formula  space group  case  functional  remark  principal component of A(¹⁷⁷Hf) with the smallest absolute value [MHz]  ¹⁷⁷Hf principal hyperfine coupling constant (middle by magnitude) [MHz]  largest-magnitude principal value of the ¹⁷⁷Hf hyperfine tensor [MHz]
polar orthorhombic hafnium oxide  Pca21  magnesium at the hafnium position complexed with silicon at the hafnium position (MgHf–SiHf), charge -1, spin 1/2, about C1 symmetry, nucleus: Hf with 7 O at 2.05 to 2.32 Å, 3.45 Å from the atom with the most spin  HSE06  this charge is never the stable one; the electron may be partly the host's own; the isotropic part lacks core polarization  -5.36  -5.70  -5.98